Calculated properties

Compound & System & Method & Remark & P_ion (formal charges) [μC/cm²] \\
\hline
perovskite-type SrTiO3 in which barium replaces 6 of the strontium atoms and hafnium replaces 6 of the titanium atoms in 8 formula units & one quasi-random cell, stress-free, space group Cm, pseudocubic axes a ≤ b ≤ c & DFT (PBEsol) & not checked against measurements; the cell is polar, so this may be a frozen ferroelectric's response; omits the quantum motion that keeps real SrTiO3 non-polar; includes local shifts around the defects & 8.0 \\
(001)-oriented SrTiO3/CaTiO3 perovskite superlattice & 3 and 1 cation planes in turn, stress-free, space group Pmc21, pseudocubic axes a ≤ b & DFT-LDA & not checked against measurements; the cell is polar, so this may be a frozen ferroelectric's response; omits the quantum motion that keeps real SrTiO3 non-polar & 8.5 \\
perovskite-structured BaTiO3 & (001) film clamped to the lattice of LaNiO3, space group P4mm, pseudocubic axes a ≤ b & DFT (PBEsol) & not checked against measurements; the cell is polar, so this may be a frozen ferroelectric's response & 50.3 \\
Ruddlesden-Popper Sr5Ti4O13 with 1 Ca for Sr in 2 formula units & stress-free, space group P1, the ideal Ruddlesden-Popper cell's axes a ≤ b & DFT-LDA & not checked against measurements; the cell is polar, so this may be a frozen ferroelectric's response; includes local shifts around the defects & 2.7 \\